formula, system, method, remark, ⁷¹Ga NMR quadrupolar coupling parameter C_Q [MHz]
amorphous InGaZnO4 of low density (4.75 g/cm³), "Ga atom (bonded to 4 O; 3.96 Å from the defect) at an O vacancy holding one H (charge -1; as H on metal; the missing O was bonded to 2 In and 1 Ga; nearest metals Ga at 1.7 Å, In at 2.6 Å, Ga at 3.2 Å, Zn at 3.3 Å and In at 3.5 Å)", HSE06 on r²SCAN geometries, "such values missed their lab check; a learned potential made the glass; it may ionize in a larger cell; metals trap two of the electrons, and in HSE06 such forms are almost never as stable as charge +1", 21.2